compound; symmetry; system; theory; remark; Fermi contact hyperfine constant of ⁷⁵As [MHz]; axial component T of the As-75 hyperfine tensor (A∥ = a_iso + 2T) [MHz]
zinc blende GaAs; F-43m, cubic; Se_As-V_Ga associate, charge 0, spin 1, about Cs symmetry, nucleus: As with 3 Ga at 2.44 to 2.46 Å, with the most spin, mean of 2 alike; DD-PBE0 on HSE06 geometries; "the ground state is unsure; the isotropic part lacks core polarization"; 144; 61.6